Simulation summary

| Compound | Symmetry | Theory | Result |
|---|---|---|---|
| LiCa₂AgAs₂ | Pmc2₁, no. 26 | r2SCAN | DOS effective mass of electrons mde 0.60 m_0; lightest principal electron mass 0.32 m_0; m*e along the heaviest axis 1.23 m_0; energy separation to the next conduction band at the CBM 0.74 eV; hole density-of-states effective mass 0.38 m_0; minimum eigenvalue of the hole effective-mass tensor 0.14 m_0 |
| Rb2AgSbI6 | R-3 | r2SCAN+rVV10 | DOS effective mass of electrons mde 0.67 m_0; lightest principal electron mass 0.29 m_0; m*e along the heaviest axis 0.34 m_0; energy separation to the next conduction band at the CBM 1.85 eV; hole density-of-states effective mass 1.07 m_0; minimum eigenvalue of the hole effective-mass tensor 0.39 m_0 |
| Ga₃AlO₆ | R3, no. 146 | r2SCAN | DOS effective mass of electrons mde 0.30 m_0; lightest principal electron mass 0.30 m_0; m*e along the heaviest axis 0.31 m_0; energy separation to the next conduction band at the CBM 3.51 eV; hole density-of-states effective mass 6.70 m_0; minimum eigenvalue of the hole effective-mass tensor 2.00 m_0 |
| Al2SnS4 | I422 | r2SCAN | DOS effective mass of electrons mde 0.48 m_0; lightest principal electron mass 0.27 m_0; m*e along the heaviest axis 0.33 m_0; energy separation to the next conduction band at the CBM 1.00 eV; hole density-of-states effective mass 0.86 m_0; minimum eigenvalue of the hole effective-mass tensor 0.71 m_0 |
| LuInGa₂O₆ | P31m, no. 157 | r2SCAN | DOS effective mass of electrons mde 0.29 m_0; lightest principal electron mass 0.30 m_0; m*e along the heaviest axis 0.30 m_0; energy separation to the next conduction band at the CBM 1.89 eV; hole density-of-states effective mass 4.48 m_0; minimum eigenvalue of the hole effective-mass tensor 4.39 m_0 |
| Si₂HI | P3m1, no. 156 | r2SCAN+rVV10 | DOS effective mass of electrons mde 2.47 m_0; lightest principal electron mass 0.23 m_0; m*e along the heaviest axis 3.35 m_0; energy separation to the next conduction band at the CBM 1.00 eV; hole density-of-states effective mass 1.90 m_0; minimum eigenvalue of the hole effective-mass tensor 0.73 m_0 |
| NaHSe | R3m | r2SCAN | DOS effective mass of electrons mde 0.29 m_0; lightest principal electron mass 0.27 m_0; m*e along the heaviest axis 0.34 m_0; energy separation to the next conduction band at the CBM 3.65 eV; hole density-of-states effective mass 5.32 m_0; minimum eigenvalue of the hole effective-mass tensor 0.95 m_0 |
| anti-Ruddlesden–Popper Ba4As2O | I4/mmm | r2SCAN | DOS effective mass of electrons mde 0.34 m_0; lightest principal electron mass 0.23 m_0; m*e along the heaviest axis 0.85 m_0; energy separation to the next conduction band at the CBM 0.61 eV; hole density-of-states effective mass 1.03 m_0; minimum eigenvalue of the hole effective-mass tensor 0.34 m_0 |
| HfSe₂ | R-3m, no. 166 | r2SCAN+D4 | DOS effective mass of electrons mde 1.50 m_0; smallest vertical gap to the next band up among states near the conduction band edge 2.57 eV; lightest principal electron mass 0.35 m_0; m*e along the heaviest axis 1.01 m_0; energy separation to the next conduction band at the CBM 2.83 eV; hole density-of-states effective mass 0.99 m_0 |
| LuBeAlC2 | P3m1 | r2SCAN+rVV10 | DOS effective mass of electrons mde 1.95 m_0; lightest principal electron mass 0.27 m_0; m*e along the heaviest axis 4.93 m_0; energy separation to the next conduction band at the CBM 4.63 eV; hole density-of-states effective mass 1.11 m_0; minimum eigenvalue of the hole effective-mass tensor 0.51 m_0 |
| HfSb₂S₅ | C2/m, no. 12 | r2SCAN+rVV10 | DOS effective mass of electrons mde 2.68 m_0; lightest principal electron mass 0.38 m_0; m*e along the heaviest axis 4.36 m_0; energy separation to the next conduction band at the CBM 0.20 eV; hole density-of-states effective mass 1.54 m_0; minimum eigenvalue of the hole effective-mass tensor 0.76 m_0 |
| Zr2RhIrBi2 | P-4m2 | r2SCAN+rVV10 | DOS effective mass of electrons mde 0.32 m_0; lightest principal electron mass 0.34 m_0; m*e along the heaviest axis 0.39 m_0; energy separation to the next conduction band at the CBM 0.33 eV; hole density-of-states effective mass 1.68 m_0; minimum eigenvalue of the hole effective-mass tensor 0.56 m_0 |
| InGa11B4O24 | Pm | r2SCAN | DOS effective mass of electrons mde 0.33 m_0; lightest principal electron mass 0.33 m_0; m*e along the heaviest axis 0.36 m_0; energy separation to the next conduction band at the CBM 2.37 eV; hole density-of-states effective mass 9.20 m_0; minimum eigenvalue of the hole effective-mass tensor 1.92 m_0 |
| AuCrTeSe | R3m | r2SCAN+rVV10 | DOS effective mass of electrons mde 2.26 m_0; lightest principal electron mass 0.69 m_0; m*e along the heaviest axis 0.71 m_0; energy separation to the next conduction band at the CBM 0.98 eV; hole density-of-states effective mass 0.67 m_0; minimum eigenvalue of the hole effective-mass tensor 0.37 m_0 |
| LiBiS₂ | P4/nmm, no. 129 | r2SCAN+rVV10 | DOS effective mass of electrons mde 0.70 m_0; lightest principal electron mass 0.13 m_0; m*e along the heaviest axis 1.47 m_0; energy separation to the next conduction band at the CBM 0.29 eV; hole density-of-states effective mass 0.89 m_0; minimum eigenvalue of the hole effective-mass tensor 0.18 m_0 |
| AuCrSe₄ | P2/m, no. 10 | r2SCAN | DOS effective mass of electrons mde 2.23 m_0; lightest principal electron mass 0.45 m_0; m*e along the heaviest axis 3.11 m_0; energy separation to the next conduction band at the CBM 0.59 eV; hole density-of-states effective mass 0.54 m_0; minimum eigenvalue of the hole effective-mass tensor 0.37 m_0 |